Formula & Symmetry & System & Theory & Result \\
\hline
AlIr$_2$Sc & Fm$\bar{3}$m & - & MS2 & electronic density of states near the Fermi level (within about 0.2 eV) 0.069 states/eV per atom \\
Li$_2$Au$_2$La & I4/mmm & +1.6% biaxial strain in the (001) plane & TM & electronic density of states near the Fermi level (within about 0.2 eV) 0.469 states/eV per atom; strain energy E$_s$ 2.473 meV atom⁻¹; mean biaxial stress (tension positive) 1.287 GPa \\